crystal	symmetry	system	theory	remark	result
a-HfO2 on monolayer WS2	-	Hf atom (bonded to 5 O at 1.93 to 2.12 Å; 2.5 Å from the defect's centre; 2.0 Å into the amorphous HfO2 from the interface) at an O vacancy (charge +2; 2.1 Å into the amorphous HfO2 from the interface) in a stack	PBEsol ΔSCF on HSE06+D3(BJ) geometries	atoms' shifts narrowly missed their lab check; one small model of the interface; includes a wider rearrangement of the stack; the frozen core made Hf's shifts 21% too large in test molecules	Hf 4f core-level shift (CLS) referenced to the same atom in the defect-free cell 0.43 eV; initial-state part of the defect-induced Hf 4f BE shift (same atom, with vs. without the defect) 0.37 eV; final-state contribution to the Hf 4f core-level shift relative to the same atom without the defect 0.06 eV
freestanding Ga2O3 membrane with (010) faces and 10 cation layers, taken from the β polymorph (C2/m)	-	orientation given for a 12.2 × 3.0 × 5.8 Å bulk cell, uncapped film at its equilibrium in-plane lattice constants, areas referred to the as-cut film	r2SCAN+rVV10	not checked against measurements	minor principal in-plane strain referenced to the bulk lattice, tension positive -2.73 %; major principal in-plane strain referenced to the bulk lattice, tension positive 1.37 %; energy gained by relaxing the in-plane lattice 9.1 meV per cation
F-doped rutile GeO2 (P42/mnm) with 3.12% of the O sites substituted (2.2×10²¹ cm⁻³)	-	periodic charge-neutral doping, pristine r2SCAN lattice constants, SOC not included	r2SCAN	the same calculation in HSE06 missed its lab check	calculated change in Eg with doping (host-like valence edge to host-like conduction edge) -0.087 eV
a-InGaZnO (In:Ga:Zn = 2:1:3)	-	O atom (bonded to 2 In and 2 Zn; 2.60 Å from the defect) at an O vacancy holding one H (charge -1; as H on metal; the missing O was bonded to 1 In and 3 Zn; nearest metals In at 1.6 Å, Zn at 2.0 Å, Zn at 2.0 Å, Zn at 2.2 Å and Zn at 3.1 Å)	r2SCAN	not checked against measurements; a learned potential made the glass; it may ionize in a larger cell; metals trap two of the electrons, and in HSE06 such forms are almost never as stable as charge +1; without the cell's charged background, about 0.2 eV higher per unit of positive charge; with the core hole its sign may differ	initial-state O 1s core-level shift (CLS) from the mean O binding energy in the defect-free film -0.17 eV; O 1s binding energy shift in the initial-state approximation, relative to the same atom without the defect -0.33 eV
HI on clean monoclinic ZrO2(-111)	-	coverage 0.75 per nm², reacted: split into I (on Zr) and H (on O), 1 I-H bond opened	ωB97M-V//r2SCAN+rVV10	not checked against measurements; other products may be lower	reactive chemisorption energy, gas-phase reference (negative = exothermic) -2.32 eV
the reaction Rh(acac)(CO)2* → Rh(acac)(CO)* + CO* on Rh(100)	-	acac: acetylacetonate	r2SCAN+rVV10//rev-vdW-DF2	this method puts whole depositions too far uphill	reaction energy with each species adsorbed separately -0.06 eV
hexagonal BN	-	Si_B, experimental lattice constants, 0 charge state, S = 1/2, approximate C_3v symmetry	r2SCAN on HSE06 geometries	-	total spin-up minus spin-down population of the B atoms 0.10 electrons; total spin-up minus spin-down population of the N atoms 0.32 electrons; total spin-up minus spin-down population of the Si atoms 0.58 electrons
a-La2O3/a-SiO2 interface with a nearby oxygen vacancy	-	5.9 Å into the amorphous SiO2 from interface 1, total charge 0, reaction: Si-Si + HF → Si-F + H-Si	r2SCAN	one path at one site in one model; an end point may not be fully relaxed; only H's modes are counted; not checked against measurements	ΔZPE of the forward barrier for H -0.146 eV; change in forward barrier height due to zero-point energy, deuterated -0.103 eV; ZPE(transition state) − ZPE(final state) for hydrogen -0.105 eV; zero-point energy correction to the reverse barrier for deuterium -0.074 eV; zero-point vibrational energy (ZPVE) correction to the energy of reaction, with H -0.041 eV; ZPE correction to ΔE_rxn with D in place of H -0.029 eV
Cu	Fm-3m	decohesion at a (111) layer of ruthenium atoms substituting for copper, 9.04 Ru atoms/nm² (1 per 2 primitive surface cells), charge-neutral supercell, cleaved between atomic layers 2.06 Å apart	r2SCAN+rVV10 on r2SCAN geometries	not checked against measurements	ideal work of separation to form two relaxed surfaces 4.09 J m-2
4H-SiC	P63mc	Cl on C's site next to P on C's site, 4H polytype, charge 0, on the C site with 4 Si at 1.88 to 1.90 Å and the C site with 4 Si at 1.89 Å, atom: P with 4 Si at 2.10 to 2.15 Å, part of the defect	HSE06 ΔSCF on r2SCAN geometries	such values missed their lab check, which had only other elements	ΔEB(P 2p) relative to P_Si (q = +1) -3.63 eV
amorphous InGaZnO4 with 6.9 OH/nm²	-	band of the bend of OH bonded to Hf and In (the higher in wavenumber of 2 such; one mode per cell) at the reacting site before the step O-HfCl3* + H2O → O-HfCl2(OH)* + HCl (earlier: HfCl4 binds at O-H and loses Cl as HCl), cell area 1.2 nm²	PBEsol	not checked against measurements; one small patch, and a learned potential made the glass; other bonds also changed, which the equation doesn't show	absolute IR intensity A per cell (E-field perpendicular to the surface) 14 km/mol
gas-phase dissociative electron attachment e⁻ + Hf(OMe)3(OSiMe3) → Hf(OMe)3⁻ + OSiMe3	-	-	PBE0-D3(BJ)//ωB97X-D3(BJ)	not checked against measurements	thermochemical onset at 0 K 5.49 eV
reaction HI* → H* + I* on Mo(110) precovered with 1.7 PhEt per nm²	-	1.75 nm² cell, PhEt: ethylbenzene	r2SCAN+rVV10//rev-vdW-DF2	the same calculation in rev-vdW-DF2 missed its lab check on clean surfaces' barriers; the search may have missed a lower arrangement of the layer; any barrier to entering the layer is left out; the saddle is mainly another motion than the bond's breaking	apparent activation energy relative to the gas-phase reactant -0.90 eV
pristine (110) face of RuAl	-	ordered monolayer of the thiol C11H22S (R-SH → RS* + ½ H2, R = undec-10-enyl), surface density 3.99 molecules per nm², 1 in each cell	r2SCAN+rVV10 on rev-vdW-DF2 geometries	not checked against measurements; r2SCAN+rVV10's magnetism here may be an artefact	ΔE_rxn per molecule (vs uncoated surface + gas, negative if favourable) -3.13 eV; substrate workfunction (WF) before SAM deposition 4.81 eV
amorphous Ga-Zn-O with Ga:Zn = 5:1	-	O atom (bonded to 3 Ga; 3.36 Å from the defect) at interstitial H (charge -1; as a hydroxyl; nearest metals Ga at 2.3 Å, Ga at 2.6 Å, Ga at 2.7 Å, Zn at 3.0 Å and Ga at 3.2 Å)	HSE06 on r2SCAN geometries	such values missed their lab check; a learned potential made the glass; metals trap two of the electrons; includes a lasting rearrangement of the glass; the sign means little, as η is near 1	electric quadrupole coupling constant C_Q of the O-17 nucleus -4.34 MHz
zinc-blende BAs	-	Fe_i, neutral defect with 2 unpaired electrons	HSE06 (partly with r2SCAN force constants) + T-matrix	not checked against measurements; leaves out scattering by the defect's spin or reorientation; from a small supercell, whose images affect the defect strongly	frequency of the lowest phonon-scattering resonance, sharp or broad, determined from scattering phase shifts 6.6 THz
Re adatom on a freestanding 2H-MoS2 monolayer	-	-	HSE06	the same atoms are lower as another defect; not checked against measurements	binding energy of the free neutral atom to the sheet (positive if bound) 0.98 eV
Al2 Cu1	I4/mcm	self-supporting film (orientation (100), thickness 0.8 nm), 8 atomic planes, both surfaces truncated at the Al plane 1.09 Å above the next Al plane, ordered array of 3.5 O adatoms per nm² on the upper surface	r2SCAN	partly reconstructed from the ideal cut	adsorbate height h_O measured from the film's topmost atom 0.57 angstrom; shortest O(ads)–Al interatomic distance 1.81 angstrom
second transition state in the aqueous cleavage of the Zn-O bond of Zn(OH)(H2O)2-OIn(OH)2(H2O) (a cluster model of an oxide of In, Ga, Zn or Sn, such as IGZO or ITO) by HF with H3O⁺	-	3 further explicit waters, etchant at 1 mol/L, its parts already together, a path on which the metal first binds the new group; at this point: Zn-O breaks	B3LYP-D4/C-PCM	-	length of the Zn–O bond to the leaving group 2.875 angstrom; magnitude of the unstable-mode frequency 72 cm-1
yttrium and phosphorus co-doped tetragonal-phase Hf0.5Zr0.5O2 (P42/nmc), at 3.12% and 3.12% of cation sites, respectively	-	unstressed, disorder represented by a single Hf15Zr15YPO64 quasirandom cell	HSE06	not checked against measurements	smallest pseudocubic lattice constant 5.074 angstrom; intermediate pseudocubic lattice constant 5.078 angstrom; longest pseudocubic lattice parameter 5.193 angstrom
free-standing (111) slab of polar orthorhombic (Pca21) HfO2 with 6 cation layers	-	polar axis c, with 1 × (OH⁻ added on the positive face and H⁺ added on the negative face), doped with 2 N for O and 1 O vacancy per 45 Å² cell, dopants in the outermost cation layer at the polarization's positive face	one-shot HSE06 on r2SCAN+rVV10 orbitals and geometries	not checked against measurements; includes a lasting rearrangement of the host; sensitive to the arrangement of H; the k-mesh can miss a band edge	ionization energy at the positive polar face 6.74 eV; ionization energy of the negative polar surface 6.14 eV; P+ surface electron affinity 1.66 eV; EA of the negatively polarized surface 1.07 eV; calculated electronic band gap (counting any surface states) 5.07 eV
Ca-Sn co-doped wurtzite AlN with 25% Ca and 25% Sn on the cation sites	-	unstressed, disorder represented by a single Al24Ca12Sn12N48 quasirandom cell	r2SCAN+rVV10	-	√(C33^D/ρ) 7.52 km/s
MgZnO2 in space group Pmc2₁ doped to 1.3×10²¹ cm⁻³ with Al on the Zn sublattice (6.25% of sites)	-	atomically ordered alloy, neutral dopants on a regular lattice, r2SCAN cell of the dopant-free crystal, SOC off	HSE06 on r2SCAN geometries	not checked against measurements	EF relative to the CB edge (undoped host, equal number of excess electrons, jellium countercharge) 1.144 eV
BP (F-43m) with Ge on 1.56% of the P sites (6.7×10²⁰ cm⁻³)	-	periodic array of neutral dopants, at the undoped r2SCAN lattice, no spin-orbit coupling	HSE06 on r2SCAN geometries	not checked against measurements	band velocity renormalization v/v_undoped at the Fermi surface (corrected for Brillouin-zone folding) 0.94; Bloch spectral weight of the unfolded band at the Fermi level EF 82 %; germanium admixture in the band at the Fermi energy 5.9 %; projection of the pristine host band onto the atom the dopant replaces, at the Fermi surface 0.9 %